{"compound": "HfCp2Me2 adsorbed on bare W(110)", "system": "coverage 0.88 per nm², intact", "method": "r²SCAN+rVV10", "remark": "partly dissociated, with a bond stretched by over 18%; at best metastable, as a reacted form is lower in r2SCAN+rVV10", "shortest Hf_ads–W_surf bond distance [Å]": 2.72, "shortest C_ads–W_surf bond distance [Å]": 2.23, "shortest H_ads–W_surf bond distance [Å]": 1.99, "largest change in Hf-C bond length on adsorption [Å]": 1.777, "largest C-C bond length change upon adsorption [Å]": 0.112, "largest change in C-H bond length on adsorption [Å]": 0.065}